Simulation summary

DFT-r2SCAN gives B6 Be12 Si1 [Cm, no. 8] a visible light transmittance of a film 10 nm thick of 85 %, a plasmonic figure of merit −ε′/ε″ at 633 nm of 1.64, a reflectivity at 633 nm of 65 %, a reflectance difference between polarizations at 633 nm of 8 points and a CIELAB a* − b* of 37.

DFT-r2SCAN predicts that Ba1 Sb1 Ti1 [P4/nmm, no. 129] has a visible light transmittance of a film 10 nm thick of 47 %, a plasmonic figure of merit −ε′/ε″ at 555 nm of 0.00, a reflectivity at 555 nm of 36 % and a reflectance difference between polarizations at 555 nm of 25 points.